DFT results

r2SCAN run on Sr2Pd3CuZn4 (space group P-4m2), Au_Zn center (site 3 of 3), 25% Au substitution finished: density of states within about 0.4 eV of the Fermi level = 0.326 states/eV per atom